DFT results

W3Ta2C5 [Cm] was studied in r2SCAN, where its unit-cell edge length a equals 5.132 Å, its b equals 14.81 Å and its c equals 2.848 Å.

Within PBEsol, a Cd substitutional on Pd (Cd_Pd) (site 1 of 3) in InPd4Sr2As3 [C222] (1/12 substitution) is found to have a ΔE_sub of 0.66 eV.

Within PBEsol, the BiSn2Sr2(110) surface [Cmmm] (13.1 Å thin film) is found to have a work function φ of 3.09 eV.

Within PBEsol+DMFT, As substituting for N in Mn3AuN [Pm-3m] (1 in 8) (remark: not the ground state) is found to have a long-time d-shell moment in the paramagnet (maximum over sites) of 3.663 μ_B and a largest instantaneous d-shell magnetic moment of 3.808 μ_B.

Ti substituting for Zr in ZrMnFeP2 [I-4m2] (1 in 5) was studied in r2SCAN, where its unit-cell edge length a equals 3.767 Å, its c equals 8.978 Å, its avg. dopant–NN distance (16 neighbors) equals 2.906 Å and its relative change in mean atomic volume equals -0.993 %.

Within HSE06, Si substituting for C in W2Cr2CN3 [P-6m2] (1 in 4) is found to have a N(E) within ~0.4 eV of EF of 0.318 states/eV per atom.

Within N12, Bi2ScCa [R-3m] (remark: doubtful: it includes the strain energy of another functional's geometry) is found to have an E_f of -0.52 eV atom⁻¹.

Within PBEsol, an I substitutional on Te (I_Te) in A15 Nb3Te (1/8 substitution) is found to have a N(E) within ~0.4 eV of EF of 0.546 states/eV per atom.